a-InGaZnO₄ cooled at a rate of 3 × 10¹² K/s, Ga atom (bonded to 5 O; 3.39 Å from the defect) at an O vacancy (charge 0; the missing O was bonded to 1 Ga and 2 Zn; nearest metals Ga at 1.4 Å, Zn at 1.8 Å, Zn at 1.9 Å, Ga at 2.9 Å and Ga at 3.0 Å); HSE06 on r2SCAN geometries (remark: such values missed their lab check; a learned potential made the glass); quadrupole coupling C_Q of ⁷¹Ga -6.0 MHz
amorphous oxide with a metal composition of In:Ga:Zn = 2:1:1, Ga atom (bonded to 5 O; to 4 O without the defect; 2.62 Å from the defect) at interstitial H (charge +1; as a hydroxyl; nearest metals In at 2.6 Å, Ga at 2.6 Å, In at 2.6 Å, Ga at 2.6 Å and In at 2.9 Å); r²SCAN (remark: such values missed their lab check; a learned potential made the glass; includes a lasting rearrangement of the glass); quadrupole coupling C_Q of ⁷¹Ga 9.4 MHz; field-gradient asymmetry η 0.74
amorphous In-Ga-O with In:Ga = 1:5, Ga atom (bonded to 4 O at 1.79 to 1.95 Å), no defects, quench #1; r2SCAN with semicore states (remark: such values missed their lab check; a learned potential made the glass); quadrupole coupling C_Q of ⁷¹Ga 29.7 MHz
amorphous In-Ga-O with In:Ga = 1:1, Ga atom (bonded to 4 O; 3.83 Å from the defect) at an O vacancy holding one H (charge -1; as H on metal; the missing O was bonded to 4 In; nearest metals In at 2.1 Å, In at 2.3 Å, In at 2.3 Å, In at 2.6 Å and Ga at 3.1 Å); r²SCAN (remark: such values missed their lab check; a learned potential made the glass; it may ionize in a larger cell; metals trap two of the electrons, and in HSE06 such forms are almost never as stable as charge +1); quadrupole coupling C_Q of ⁷¹Ga -13.0 MHz; field-gradient asymmetry η 0.69
amorphous Ga2O3, Ga atom (bonded to 5 O; 3.52 Å from the defect) at an O vacancy holding one H (charge -1; as H on metal; the missing O was bonded to 3 Ga; nearest metals Ga at 1.7 Å, Ga at 1.9 Å, Ga at 2.2 Å, Ga at 2.7 Å and Ga at 3.2 Å); LAK on r2SCAN geometries (remark: such values missed their lab check; a learned potential made the glass; metals trap two of the electrons, and in HSE06 such forms are almost never as stable as charge +1); quadrupole coupling C_Q of ⁷¹Ga -18.9 MHz
amorphous oxide with a metal composition of In:Ga:Zn = 1:3:2, Ga atom (bonded to 4 O; 3.94 Å from the defect) at interstitial H (charge -1; as a hydroxyl; nearest metals Zn at 2.2 Å, Ga at 2.5 Å, Ga at 2.7 Å, In at 2.8 Å and Ga at 3.0 Å); LAK on r2SCAN geometries (remark: such values missed their lab check; a learned potential made the glass; it may ionize in a larger cell; metals trap two of the electrons, and in HSE06 such forms are almost never as stable as charge +1; includes a lasting rearrangement of the glass); quadrupole coupling C_Q of ⁷¹Ga -12.2 MHz
amorphous In-Ga oxide (In:Ga = 1:2), Ga atom (bonded to 4 O at 1.81 to 1.88 Å) (the higher in coupling of 2 such), defect-free, quenched sample 1; HSE06 on r2SCAN geometries (remark: such values missed their lab check; a learned potential made the glass); quadrupole coupling C_Q of ⁷¹Ga -11.9 MHz
amorphous In-Ga-Zn oxide (In:Ga:Zn = 1:2:1), Ga atom (bonded to 4 O at 1.80 to 1.91 Å), defect-free, quenched sample 2; LAK on r2SCAN geometries (remark: such values missed their lab check; a learned potential made the glass); quadrupole coupling C_Q of ⁷¹Ga 21.0 MHz
amorphous In-Ga-Zn oxide (In:Ga:Zn = 1:4:1), Ga atom (bonded to 4 O; to 5 O without the defect; 2.05 Å from the defect) at an O vacancy (charge +2; the missing O was bonded to 3 Ga; nearest metals Ga at 2.0 Å, Ga at 2.1 Å, Ga at 2.2 Å, Ga at 2.9 Å and Ga at 3.5 Å); HSE06 on r2SCAN geometries (remark: such values missed their lab check; a learned potential made the glass; includes a lasting rearrangement of the glass; the sign means little, as η is near 1); quadrupole coupling C_Q of ⁷¹Ga 20.5 MHz
amorphous Ga-Zn-O with Ga:Zn = 5:1, Ga atom (bonded to 5 O; 3.88 Å from the defect) at an O vacancy holding two H (charge +2; as one H on metal and a hydroxyl; the missing O was bonded to 2 Ga and 2 Zn; nearest metals Ga at 1.8 Å, Zn at 2.2 Å, Ga at 2.3 Å, Zn at 2.5 Å and Ga at 3.2 Å); HSE06 on r2SCAN geometries (remark: such values missed their lab check; a learned potential made the glass); quadrupole coupling C_Q of ⁷¹Ga 21.0 MHz
amorphous oxide with a metal composition of In:Ga:Zn = 2:3:1, Ga atom (bonded to 4 O; 2.08 Å from the defect) at an O vacancy holding one H (charge -1; as H on metal; the missing O was bonded to 1 In, 2 Ga and 1 Zn; nearest metals Zn at 1.5 Å, Ga at 1.8 Å, Ga at 2.1 Å, Zn at 2.6 Å and In at 3.6 Å); r²SCAN (remark: such values missed their lab check; a learned potential made the glass; metals trap two of the electrons, and in HSE06 such forms are almost never as stable as charge +1; the sign means little, as η is near 1); quadrupole coupling C_Q of ⁷¹Ga -25.0 MHz; field-gradient asymmetry η 0.94